Simulation summary

Calculations on CoZnO2 in Pmn2_1 with r2SCAN+U yield a calculated density of 5.46 g cm⁻³ and a signed distance to the hull of all other phases (positive above) of 4 meV atom⁻¹.

With DFT-r2SCAN, we obtain for monoclinic AlGaO3 in C2/m an incompressibility of 193 GPa.

Calculations on rutile iron dioxide with r2SCAN+U yield an incompressibility of 148 GPa.

Calculations on AlCd4PTe4 in P-42_1m with r2SCAN+rVV10 yield a volume of 32 Å³/atom.

With DFT-HSE06, we obtain for Ra2Fe3O8 in I-42m a computed Eg (direct) of 3.07 eV, a calculated density of 4.96 g cm⁻³ and a signed distance to the hull of all other phases (positive above) of -1 meV atom⁻¹.

Calculations on Hf3N in P2/m with DFT-r2SCAN yield an E_form of -1.0 eV atom⁻¹.

Calculations on RbNaCoMnSe3 in C2/m with DFT-r2SCAN yield a calculated density of 4.04 g cm⁻³, a signed distance to the hull of all other phases (positive above) of 38 meV atom⁻¹ and a cohesive energy Ec of 3.44 eV atom⁻¹.

With r2SCAN+U+rVV10, we obtain for FeGeF7 in C222_1 a calculated density of 4.16 g cm⁻³ and a signed distance to the hull of all other phases (positive above) of 3 meV atom⁻¹.

Calculations on Nb2Ti4N7 in P-4m2 with DFT-r2SCAN yield a calculated density of 6.10 g cm⁻³, a cohesive energy Ec of 6.64 eV atom⁻¹ and a DOS(EF) of 0.276 per eV per atom.

With DFT-r2SCAN, we obtain for the (112) face of Co4MnTiGe2 in P4/mmm a surface energy σ of 2.1 J/m².

With DFT-r2SCAN, we obtain for Ti7Ge in C2/m a volume of 17 Å³/atom.

With DFT-r2SCAN, we obtain for Co3CaC in Pm-3m a net magnetic moment μ of 0.0 μB per atom.

With DFT-r2SCAN, we obtain for VCr4CuS8 in R3m an E_form of -1.0 eV atom⁻¹.

Calculations on NbTi2O5 in Pca2_1 with r2SCAN+U yield a volume of 11 Å³/atom.

With DFT-r2SCAN, we obtain for CuMn2SbN in P4/mmm a transport spin polarization for the optimal current direction of 8 %, a maximum altermagnetic spin splitting of 2.23 eV, a mean altermagnetic spin-splitting energy ⟨ΔE⟩ of 0.466 eV and an altermagnetic (AM) stabilisation energy ΔE = min(E_non-AM) − min(EAM) of 70.2 meV per magnetic atom.

With DFT-r2SCAN, we obtain for GaAsSe in Pnma an E_form of -0.5 eV atom⁻¹.

With DFT-r2SCAN, we obtain for silver diphosphide in P2_1/c a shear modulus of 29 GPa and a Young's modulus E of 78 GPa.

With r2SCAN+rVV10, we obtain for Sn4LaCsS10 in P-1 an E_form of -0.9 eV atom⁻¹.

With r2SCAN+U, we obtain for Cu2FeGa3O8 in C2/m a net magnetic moment μ of 0.0 μB per atom.

Calculations on WHf3N6 in Cmc2_1 with DFT-r2SCAN yield a net magnetic moment μ of 0.0 μB per atom.

With r2SCAN+U, we obtain for TiScMnO5 in P4mm a calculated density of 3.59 g cm⁻³, a signed distance to the hull of all other phases (positive above) of 256 meV atom⁻¹ and a DOS(EF) of 0.27 per eV per atom.

Calculations on RhCd3O6 in Ia-3 with DFT-r2SCAN yield an E_form of -0.9 eV atom⁻¹.

Calculations on WGa3N5 in Cmc2_1 with DFT-r2SCAN yield a calculated density of 6.01 g cm⁻³, a signed distance to the hull of all other phases (positive above) of 141 meV atom⁻¹ and a cohesive energy Ec of 4.94 eV atom⁻¹.

Calculations on the (001) face of Mn2Cr3 in I4/mmm with r2SCAN+rVV10 yield a work function Φ of 3.6 eV.

Calculations on RhCo2Si in P-3m1 with DFT-r2SCAN yield an E_form of -0.4 eV atom⁻¹.

Calculations on Li2GeIrO6 in R3 with DFT-HSE06 yield a computed Eg (direct) of 1.50 eV.

Calculations on sulfur in R-3m with rev-vdW-DF2 yield an E_form of 0.0 eV atom⁻¹. Experimentally, S (monoclinic β, P21/c) has a formation enthalpy of 0.3 kJ/mol (relative to rhombic sulfur).

Calculations on MnNb2 in P4_2/mnm with DFT-r2SCAN yield a net magnetic moment μ of 0.2 μB per atom.

Calculations on Cu4GeO4 in C2/m with DFT-r2SCAN (remark: the magnetic order is undecided) yield a net magnetic moment μ of 0.1 μB per atom.

Calculations on η-carbide-type Cu2Ti4O with PBEsol+DMFT at 600 K with a fixed double counting, paramagnetic yield a computed paramagnetic-phase band gap from dynamical mean-field theory of 0.0 eV, a mass enhancement m*/m from DFT+DMFT of 1.50, a Sommerfeld coefficient γ per formula unit from DMFT of 38.0 mJ/(mol K²), a DMFT instantaneous local magnetic moment of 1.68 Bohr magnetons and a DMFT local moment m_loc on long timescales of 0.41 Bohr magnetons.

With a photovoltaic cell's simulation (drift-diffusion, with HSE06's gap and AMSET on r2SCAN's bands), we obtain for Al3AgAs2Se2 in P-4m2 (light: 520, lifetime: 1, gap: HSE06, bands: semilocal) a monochromatic cell efficiency η at 520 nm of 50.1 %, an open-circuit voltage under 520 nm laser illumination of 1.55 V, a Jsc/Pin (520 nm laser) of 395 mA/W and a fill factor under 520 nm laser illumination of 82 %.

With DFT-r2SCAN, we obtain for Na4NbB3N6 in Im-3m a computed Eg (direct) of 2.05 eV.